First-principles data

Calculations on a 3-atom Al cluster on bare β-Si3N4(0001) (lowest form found, unreacted with the surface) with DFT (PBEsol) (remark: the same calculation in r2SCAN+rVV10 missed its lab check; the surface is metastable, as it has a lower form) yield a binding energy per atom against isolated adatoms (positive if bound) of -0.20 eV, an energy to detach one atom as an isolated adatom of 0.35 eV, an energy per atom relative to the bulk metal of -0.86 eV and a binding energy per atom against free atoms (positive if bound) of 4.67 eV.
With DFT (r2SCAN), we obtain for Mn at the coincidence interface of Cu(111) with Ti-terminated TiN(111) (one solute atom per 0.66 nm², matched at 4:3 surface cells, rotated by 30°, TiN strained by -2.4% and -2.4%) (remark: this method missed its lab check; an idealized interface, with no sites tried inside the TiN; the conductor would break within itself first) a Rice-Wang change in the work of separation per solute atom (negative if embrittling) (solute on the Cu fracture surface) of -0.13 eV and a change in the work of separation per area (solute on the Cu fracture surface) of -0.03 J/m².